Computed values

Calculations on the (11-20) facet of GeSi4C (space group P3m1, no. 156) (t_film = 7.2 Å) with DFT (PBEsol) yield a mean distance to the closest neighbouring atom of 2.114 Å, an extent of the slab's atomic coordinates along the surface normal of 6.638 Å and a closest atom–atom distance of 1.816 Å.

Calculations on the (010) facet of AlGaInBSb4 (space group Cm, no. 8) (t_film = 8.5 Å) with DFT (PBE) yield a mean distance to the closest neighbouring atom of 2.496 Å, an extent of the slab's atomic coordinates along the surface normal of 7.755 Å and a closest atom–atom distance of 2.235 Å.

Calculations on the (100) surface of In2GaP3 (space group I-4m2) (6.1 Å film) with DFT (PBE) yield a mean distance to the closest neighbouring atom of 2.479 Å, an extent of the slab's atomic coordinates along the surface normal of 4.663 Å and a closest atom–atom distance of 2.387 Å.

Calculations on the (100) facet of NiPdGeSi (space group Pmn21, no. 31) (t_film = 7.0 Å) with DFT (PBE) yield a mean distance to the closest neighbouring atom of 2.339 Å, an extent of the slab's atomic coordinates along the surface normal of 5.154 Å and a closest atom–atom distance of 2.267 Å.

Calculations on the (111) facet of Pd (space group Fm-3m, no. 225) (t_film = 15.9 Å) with DFT (PBE) yield a mean distance to the closest neighbouring atom of 2.783 Å, an extent of the slab's atomic coordinates along the surface normal of 13.65 Å and a closest atom–atom distance of 2.781 Å.

With DFT (PBEsol), we obtain for the (100) facet of NiPtGe2 (space group Pmn21, no. 31) (t_film = 5.4 Å) a mean distance to the closest neighbouring atom of 2.372 Å, an extent of the slab's atomic coordinates along the surface normal of 3.565 Å and a closest atom–atom distance of 2.301 Å.

Calculations on the (001) facet of In3Ru (space group P42/mnm, no. 136) (t_film = 3.7 Å) with DFT (PBE) yield a mean distance to the closest neighbouring atom of 2.718 Å, an extent of the slab's atomic coordinates along the surface normal of 3.867 Å and a closest atom–atom distance of 2.363 Å.

Calculations on the (100) surface of TaNbAsP (space group Imm2) (5.0 Å film) with DFT (PBEsol) yield a mean distance to the closest neighbouring atom of 2.474 Å, an extent of the slab's atomic coordinates along the surface normal of 3.697 Å and a closest atom–atom distance of 2.359 Å.

With rVV10, we obtain for an isolated sheet of rhombohedral graphite (C) (space group R-3m, no. 166) (3L) a mean distance to the closest neighbouring atom of 1.426 Å, a distance between the outermost atomic planes of 6.776 Å and a mean layer spacing of 3.388 Å.

Calculations on the (001) facet of PdSi (space group P4/nmm, no. 129) (t_film = 5.0 Å) with DFT (PBE) yield a mean distance to the closest neighbouring atom of 2.462 Å, an extent of the slab's atomic coordinates along the surface normal of 3.080 Å and a closest atom–atom distance of 2.462 Å.

With DFT (PBEsol), we obtain for the (11-20) facet of wurtzite AlAs (t_film = 6.0 Å) a mean distance to the closest neighbouring atom of 2.434 Å, an extent of the slab's atomic coordinates along the surface normal of 4.440 Å and a closest atom–atom distance of 2.410 Å.

Calculations on the (110) facet of tetrataenite (FeNi) (t_film = 3.5 Å) with DFT (PBEsol) yield a mean distance to the closest neighbouring atom of 2.388 Å, an extent of the slab's atomic coordinates along the surface normal of 1.677 Å and a closest atom–atom distance of 2.370 Å.

With DFT (PBE), we obtain for a film, in (001) orientation, of CuTi (~12 Å thick, outermost Ti replaced by Zr) a mean distance to the closest neighbouring atom of 2.626 Å, a distance between the outermost atomic planes of 10.48 Å and a substituent–host NN distance in the slab of 2.754 Å.

Calculations on a sheet of WMoSe4 (space group Pmma) (1 layer) with PBE+D3(BJ) yield a mean distance to the closest neighbouring atom of 2.532 Å, a distance between the outermost atomic planes of 3.361 Å, a lattice parameter a of 3.283 Å and a b lattice parameter of 5.686 Å.

Calculations on the (100) facet of NiAgCaP2 (space group I-4m2, no. 119) (t_film = 4.0 Å) with DFT (PBEsol) yield a mean distance to the closest neighbouring atom of 2.409 Å, an extent of the slab's atomic coordinates along the surface normal of 3.517 Å and a closest atom–atom distance of 2.237 Å.

Calculations on a film, in (110) orientation, of AgCl (~10 Å thick, outermost Ag replaced by Au) with DFT (PBEsol) yield a mean distance to the closest neighbouring atom of 2.673 Å, a distance between the outermost atomic planes of 7.675 Å and a substituent–host NN distance in the slab of 2.660 Å.